dried amorphous SiO$_{2}$ with 1.4 × 10¹⁴ free OH/cm² and strained, exposed surface Si, reaction [C6H5N]H* + MoO2Cl2 → [C6H5N]MoO2Cl* + HCl at a full inhibitor layer of aniline (bound by aniline → C6H6N* + H*; 1.4 per nm²), less one molecule per cell,, 1.45 nm² supercell, gas pressure 10 Pa
functional: transition-state theory on rev-vdW-DF2//r²SCAN+rVV10
remark: not checked against measurements; one patch of a glass that a learned potential made; the slab has a lower form; with estimated vibrations
log10 of the surface reaction rate constant relative to the adsorbed state, k in s⁻¹, T = 400 °C: 3.0

Si, substitutional Y atom ($\mathrm{Y_{Si}}$), charge state +1, off-center Y, free-carrier scattering neglected, defect concentration 1×10²⁰ cm⁻³
functional: HSE06 (partly with r²SCAN force constants) + T-matrix and Boltzmann transport
remark: the same calculation in r2SCAN missed its lab check on dopants that give free carriers; rough, as its electronic state depends on the k-points
phonon thermal conductivity at 300 K with the defect's mass mismatch but unchanged force constants: 96.1 W/m·K
lattice thermal conductivity at 300 K with defect scattering from force-constant changes only: 70.0 W/m·K

OH-terminated amorphous InGaZnO$_{4}$ (6.9 OH nm⁻²), reaction HfCl4 → HfCl3* + Cl* at a full inhibitor layer of (dimethylamino)trimethylsilane (bound by SiMe3(NMe2) + H* → SiC3H9* + C2H7N; 3.4 per nm²), less one molecule per cell,, 1.16 nm² supercell, gas pressure 10 Pa
functional: transition-state theory on HSE06-D3(BJ)//r²SCAN+rVV10
remark: not checked against measurements; from a constrained structure, not a true saddle; one patch of a glass that a learned potential made; the product can fall back, so it assumes a further step that takes 1 s; the slab has a lower form; the top may be a constrained point on the way into the layer; with estimated vibrations
log10(net TOF / s⁻¹) at 150 °C, without competing reactions: 4.1
log10(net TOF / s⁻¹) at 250 °C, without competing reactions: 3.7
log10(net TOF / s⁻¹) at 350 °C, without competing reactions: 2.6

gaseous SiH2(SiMe3), name: dihydrido(trimethylsilyl)silicon
functional: ωB97M-V without VV10//ωB97X-D3(BJ)
μ$_{tot}$: 1.34 D

isolated neutral Cd–Xe atom pair, for the lowest-energy unrestricted determinant found
functional: scalar-relativistic r²SCAN
⟨S²⟩ at 0.35 Å: 0.00
⟨S²⟩ at 0.4 Å: 0.00
⟨S²⟩ at 0.45 Å: 0.00
⟨S²⟩ at 0.5 Å: 0.00
⟨S²⟩ at 0.6 Å: 3.01
⟨S²⟩ at 0.7 Å: 6.01

Mo native oxide, modeled as a-MoO$_{3}$ with 4.1 OH/nm², reaction MoCp2H2 → MoH(C5H5)2* + H* (MoCp2H2 = bis(cyclopentadienyl)dihydridomolybdenum), 1.46 nm² supercell, gas pressure 10 Pa
functional: transition-state theory on r²SCAN+rVV10
remark: this method missed its lab check on sticking probabilities; one patch of a glass that a learned potential made; the path was followed in a higher electronic state; the product can fall back, so it assumes a further step that takes 1 s; with estimated vibrations
log10(net TOF / s⁻¹) at 150 °C, without competing reactions: -13.1
log10(net TOF / s⁻¹) at 250 °C, without competing reactions: -10.5
log10(net TOF / s⁻¹) at 350 °C, without competing reactions: -8.7
log10(net TOF / s⁻¹) at 450 °C, without competing reactions: -8.6

La_Zr in the TiN(001)/m-ZrO$_{2}$(010)/TiN(001) stack with 5.5 excess O per nm², 2.8 Å from the electrode's outer plane at interface 1, at a site bonded to 7 O, 9.2×10¹³ per cm²
functional: hybrid DFT (HSE06)
remark: one site in one model; includes a wider rearrangement of the stack; a hybrid's energy for a metal is a doubtful reference; not checked against measurements
energy of formation with respect to double hexagonal close-packed lanthanum and hexagonal close-packed zirconium, with the Fermi level set by the electrode: 0.50 eV

P42/nmc-phase HfO$_{2}$ (tetragonal), 0% biaxial strain relative to the polar phase's (101) plane, lowest-energy orientation for this phase
functional: HSE06 on r²SCAN+rVV10 geometries
remark: not checked against measurements
E$_{HOMO}$ − E$_{HOMO}$(polar Pca2_1 film), anion-aligned: -0.16 eV
conduction-band-minimum shift from the polar Pca21 film's value, anion-aligned: 0.06 eV

O-covered Ir(111) (0.25 ML, fcc sites, 2×2), C atom (bonded to 3 H and C; 2.7 Å above the adsorbate-free surface's top heavy atom) of intact adsorbed Ru(EtCp)2, surface coverage 0.98 nm⁻²
functional: r²SCAN ΔSCF on r²SCAN+rVV10 geometries
remark: not checked against measurements; partly dissociated, with a bond stretched by over 18%; the hole is probably overscreened in this small cell
core-level C 1s binding-energy shift (relative to C bonded to 3 H and C in gaseous Ru(EtCp)2, after adding the adsorbate-free surface's work function): 0.00 eV
final-state (screening) part of the C 1s shift (relative to C bonded to 3 H and C in gaseous Ru(EtCp)2, after adding the adsorbate-free surface's work function): -1.43 eV

amorphous In-Ga-O with In:Ga = 3:1, O atom (bonded to 3 Ga; 3.02 Å from the defect) at an O vacancy (charge 0; the missing O was bonded to 1 In and 2 Ga; nearest metals Ga at 1.5 Å, In at 1.9 Å, Ga at 2.4 Å, Ga at 2.7 Å and Ga at 3.5 Å)
functional: HSE06 on r²SCAN geometries
remark: such values missed their lab check; a learned potential made the glass
¹⁷O quadrupole coupling constant (C_Q): 7.30 MHz

ferroelectric LiNbO$_{3}$ (R3c), Cr interstitial ($\mathrm{Cr_{i}}$)
functional: DD-RSH-CAM
remark: a lower state may be missing; less sure for a partly filled d or f shell; an unsure finite-size correction; a charge may not be stable; the guest may have taken a host atom's site; this method missed its lab check
ε(+5/+4) − E$_{v}$: 1.41 eV
E$_{c}$ − ε(+5/+4): 4.89 eV

inverse spinel Zn$_{2}$SnO$_{4}$ (P4$_{1}$22), Hf on the Zn site ($\mathrm{Hf_{Zn}}$), substitutional site 4a, coordination number 6 with O ligands, mean bond length at the site 2.13 Å
functional: r²SCAN with HSE06 band edges + a hydrogenic model with r²SCAN's band mass
remark: spin-orbit coupling matters here, and is left out; less sure for a partly filled d or f shell; the host's gap may be too narrow
ε(+2/+1) − E$_{v}$: 3.16 eV
E$_{c}$ − ε(+2/+1): 0.11 eV
ε(+1/0) − E$_{v}$: 3.24 eV
E$_{c}$ − ε(+1/0): 0.03 eV

gaseous FeH(CO), name: carbonylhydridoiron
functional: ωB97M-V//ωB97X-D3(BJ)
multiplicity of the electronic ground state: 4

Mg at the bcc Mo Σ9 (114)[1$\bar{1}$0] symmetric tilt GB, 1 solute atom per 0.84 nm²
functional: DFT (r2SCAN)
remark: not checked against measurements
ΔE$_{seg}$,FS from substitutional bulk Mo, solute in as-cleaved position, negative if bound: -1.88 eV

β-Si3N4 (P63/m), C on Si's site next to a vacancy of N, charge 0, spin 1/2, on the N site with 3 Si at a mean 1.73 Å, about Cs symmetry, nucleus: N with 1 C at 1.45 Å and 2 Si at 1.76 Å, 1.45 Å from the atom with the most spin
functional: DD-PBE0 on HSE06 geometries
isotropic ¹⁴N hfcc: 20.2 MHz
nitrogen-14 anisotropic hyperfine parameter (A∥ − a)/2: 4.36 MHz
net unpaired spin inside the atomic Voronoi polyhedron: 0.087 electrons

Si dangling bond with two C back-bonds and one N back-bond near the nitridated SiO2/4H-SiC(11-20) interface, 0.6 Å into the 4H-SiC from interface 1, total charge 0, reaction: Si-H + HF → Si-F + H2
functional: hybrid DFT (HSE06)
remark: one path at one site in one model; an end point may not be fully relaxed; not checked against measurements
energy of the initial state with respect to a lone neutral passivated site and a free HF molecule: 0.26 eV
transition-state energy E$_{TS}$ referenced to the isolated neutral passivated dangling bond and HF(g): 1.55 eV
ΔE of reaction, isolated reactants to isolated products: -1.22 eV

CH$_{3}$N* on the Ni-terminated δ-Ni$_{2}$Si(100) surface (axes b < a < c)
functional: RPBE//rev-vdW-DF2
remark: the same calculation in rev-vdW-DF2 missed its lab check
ΔE$_{f}$ (vs. CH$_{4}$(g), NH$_{3}$(g), H$_{2}$(g)): 1.54 eV

the gas-phase dissociative electron attachment e⁻ + ZnMe(OAc) → Zn(OAc)⁻ (rearranged) + CH3
functional: B2GP-PLYP-D3(BJ)//ωB97X-D3(BJ)
remark: not checked against measurements
0 K thermochemical limit for the reaction: 1.28 eV

gas-phase reaction [Zn(vinyl)Cl]2 → 2 Zn(vinyl)Cl
functional: a collision-limit estimate on ωB97M-V//PBE0-D3(BJ)
remark: not checked against measurements
upper bound on log10(k∞/s⁻¹) at 200 °C: 10.0
upper bound on log10(k∞/s⁻¹) at 300 °C: 11.5
upper bound on log10(k∞/s⁻¹) at 400 °C: 12.5

asymmetric 40.5° grain boundary (5 -14 3)/(-5 -13 6) (Σ23) in bcc W
functional: r²SCAN + Landauer transport
remark: this method missed its lab check
ASR (area-specific resistance): 1.53 fΩ m²
mean electron reflection probability for incidence from the (5 $\bar{1}$4 3) grain: 57.1 %
mean electron reflection probability for incidence from the ($\bar{5}$ $\bar{1}$3 6) grain: 56.1 %
Landauer conductance per unit cross-sectional area: 0.3695 ×10¹⁵ S/m²

sapphire (Al$_{2}$O$_{3}$), interstitial Al ($\mathrm{Al_{i}}$), charge 0, spin 1/2, about C3 symmetry, nucleus: Al with 3 O at 1.80 Å and 1 Al at 2.24 Å, part of the defect, 2.42 Å from the atom with the most spin
functional: hybrid DFT (HSE06)
remark: the state is in doubt; the isotropic part lacks core polarization
smallest-magnitude principal component of A(²⁷Al): 341 MHz
principal ²⁷Al hyperfine coupling of second-largest magnitude: 341 MHz
largest-magnitude principal component of A(²⁷Al): 473 MHz

C$_{2}$H$_{4}$(ads) on CH-precovered Rh(111) with a CH areal density of 4.0 × 10^14 cm⁻², 1.01 nm² surface supercell
functional: rev-vdW-DF2
remark: this method missed its lab check on clean surfaces
adsorption energy (negative values indicate binding): -1.07 eV
ΔΔE_ads vs. clean surface (positive = weaker binding): 0.19 eV

(21$\bar{3}$2) twinning boundary in Ru (hcp)
functional: LAK + Landauer transport
remark: the same calculation in r2SCAN missed its lab check
ASR (area-specific resistance): 0.754 fΩ m²
R̄: 54.7 %
Landauer conductance per unit cross-sectional area: 0.7258 ×10¹⁵ S/m²

substitutional defect Na_Sn in an unsupported 1T-SnS$_{2}$ sheet one monolayer thick
functional: r²SCAN+rVV10
remark: the same atoms are lower as another defect; not checked against measurements
E$_{f}$(q = 0) relative to bcc Na and α-Sn: 2.18 eV